DFT results

MgZn2O3 in Immm by GGA-PBEsol -> ΔEf -1.58 eV/atom
ordered In0.375Ga0.625P0.25As0.75 in R3m by GGA-PBEsol (remark: without LO-TO splitting) -> maximum zone-center phonon frequency (no LO-TO splitting) 349 cm^-1
ScHOSe in P2_1/m by r²SCAN -> directionally averaged hole effective mass (harmonic mean) 0.665 m_e
Li5HF4 in R-3m, (0001) biaxial strain, ε = +1% by r2SCAN+rVV10 -> V/N 8.0 Å^3/atom
L12 TiAl3 in Pm-3m, -0.5% uniaxial strain along [110] by GW (G0W0 from PBE) -> calculated band gap 0.00 eV [measured: unstrained TiAl3 (phase not stated): band gap 0 eV (metallic, no gap)]
AlRuGa in Cmcm by PBEsol+DMFT -> calculated band gap 0.00 eV
NaLi3O2 in P-4m2 by HSE -> calculated band gap 5.54 eV
PbSi2 in P2/m, cell parameters taken from SnSi2 by r²SCAN -> mean nearest-neighbour distance 2.425 angstrom, ⟨dNN⟩ (Pb site, 4-fold coordination) 2.658 angstrom
Ca3MgCu2 in P4/mmm, ε_biax = +1% in the (100) plane, all other strains zero by LDA (VWN) -> near-Fermi-level density of states (DOS, window half-width ≈ 0.2 eV) 0.848 states/eV per atom
ordered PbS0.8Se0.2 in R3m, cell parameters taken from Hg5S4Se by r²SCAN -> mean nearest-neighbour distance 2.662 angstrom, ⟨dNN⟩ (Pb site, 4-fold coordination) 2.696 angstrom
ordered NaMg0.5Zn0.5As in P-4m2 by HSE12s -> average electron effective mass 0.08 m_e
Mo2CuRh in P4/mmm, cell parameters taken from Mo2IrRh by GGA-PBEsol -> in-plane ρλ product 6.600 10⁻¹⁶ Ω m², c-axis resistivity–mean free path product 6.909 10⁻¹⁶ Ω m²
TaSi5C6 in P3m1 by vdW-DF3-opt1 -> V/N 11.1 Å^3/atom
TiMoSiGe in Pmm2 by DFT-LDA -> near-Fermi-level density of states (DOS, window half-width ≈ 0.2 eV) 0.476 states/eV per atom
ZrRhPtPd in Pmmm by GGA-PBEsol -> VRH Poisson's ratio 0.293, longitudinal sound velocity vl (polycrystalline) 5.309 km/s, S-wave velocity of the polycrystalline material 2.875 km/s, Debye temperature ΘD from the average sound velocity 383.5 K
Ti4RhPd in P4/mmm, -3% biaxial strain in the (001) plane by HSE (remark: without LO-TO splitting) -> maximum zone-center phonon frequency (no LO-TO splitting) 344 cm^-1